DFT results

DFT-r2SCAN predicts that La₅RhS₄ (space group #87) has a crystal density of 5.92 g cm⁻³, an energy relative to competing phases of 43 meV atom⁻¹, an E_coh of 5.76 eV per atom and a DOS at the Fermi level of 0.91 per eV per atom.
r²SCANh gives LiBa₂₄N₈F₂₃ (space group #8) (remark: the magnetic order is undecided) a net magnetization of 0.04 μ_B/atom.